Computed values

With SevenNet-l3i5+D3(BJ) (machine-learned potential), we obtain for Ba2AlTaO6 [P4/mmm] an elastic stiffness constant C44 of 115.6 GPa, an isotropic Poisson ratio (VRH) of 0.234, a polycrystalline longitudinal elastic wave velocity vl of 6.308 km s⁻¹, a vt (polycrystal) of 3.717 km s⁻¹ and an elastic-constant Debye temperature TD of 521.1 K.
Calculations on Pt (platinum) [Fm-3m] with SCAN yield an elastic stiffness constant C44 of 33.42 GPa, an isotropic Poisson ratio (VRH) of 0.443, a polycrystalline longitudinal elastic wave velocity vl of 3.954 km s⁻¹, a vt (polycrystal) of 1.268 km s⁻¹ and an elastic-constant Debye temperature TD of 175.1 K. Measurements on it find a C44 of 76.5 GPa (single crystal, 300 K), a Poisson's ratio of 0.396, a longitudinal speed of sound of 4080 m/s (fcc, 293 K), a transverse speed of sound of 1.7 km/s and a Debye temperature of 225 K (average value).
Calculations on In6N5P [P3m1] with PET-OMat-S (machine-learned potential) yield an elastic stiffness constant C44 of 37.01 GPa, an isotropic Poisson ratio (VRH) of 0.319, a hardness (Vickers, empirical estimate) of 6.375 GPa, a polycrystalline longitudinal elastic wave velocity vl of 5.049 km s⁻¹, a vt (polycrystal) of 2.604 km s⁻¹ and an elastic-constant Debye temperature TD of 334.0 K.
With GGA-PBEsol, we obtain for SiGe [P-3m1] an elastic stiffness constant C44 of 43.03 GPa.
With SevenNet-l3i5 (machine-learned potential), we obtain for KInSe2 [P-4m2] (remark: doubtful: the cell is unstable against strain in DFT) an elastic stiffness constant C44 of 2.79 GPa, an isotropic Poisson ratio (VRH) of 0.385, a polycrystalline longitudinal elastic wave velocity vl of 2.941 km s⁻¹, a vt (polycrystal) of 1.270 km s⁻¹ and an elastic-constant Debye temperature TD of 128.0 K.
With PET-OMat-S (machine-learned potential), we obtain for Rb2CdHfTe4 [P-6m2] an elastic stiffness constant C44 of 6.12 GPa and an isotropic Poisson ratio (VRH) of 0.382.
Calculations on Al2NP [R3m] with MACE-MPA-0+D3(BJ) (machine-learned potential) yield an elastic stiffness constant C44 of 28.94 GPa.
With SevenNet-0 (machine-learned potential), we obtain for La3FeAl2O9 [P4/mmm] an elastic stiffness constant C44 of 100.5 GPa, an isotropic Poisson ratio (VRH) of 0.271, a polycrystalline longitudinal elastic wave velocity vl of 6.958 km s⁻¹, a vt (polycrystal) of 3.900 km s⁻¹ and an elastic-constant Debye temperature TD of 572.8 K.
Calculations on CdZn3S4 [P3m1] with Stillinger-Weber (force field) yield an elastic stiffness constant C44 of 26.00 GPa.
With SevenNet-l3i5+D3(BJ) (machine-learned potential), we obtain for Pb2HfTiO6 [P4mm] an elastic stiffness constant C44 of 38.56 GPa, an isotropic Poisson ratio (VRH) of 0.314, a polycrystalline longitudinal elastic wave velocity vl of 4.657 km s⁻¹, a vt (polycrystal) of 2.426 km s⁻¹ and an elastic-constant Debye temperature TD of 339.2 K.
With PET-OMat-S (machine-learned potential), we obtain for Sr3MgFe2O6 [P4/mmm] an elastic stiffness constant C44 of 38.13 GPa, an isotropic Poisson ratio (VRH) of 0.237, a polycrystalline longitudinal elastic wave velocity vl of 5.942 km s⁻¹, a vt (polycrystal) of 3.490 km s⁻¹ and an elastic-constant Debye temperature TD of 474.5 K.
Calculations on HgB2ZrO6 [R-3] with MACE-MPA-0 (machine-learned potential) yield an elastic stiffness constant C44 of 12.30 GPa, an isotropic Poisson ratio (VRH) of 0.387, a polycrystalline longitudinal elastic wave velocity vl of 5.072 km s⁻¹, a vt (polycrystal) of 2.178 km s⁻¹ and an elastic-constant Debye temperature TD of 321.3 K.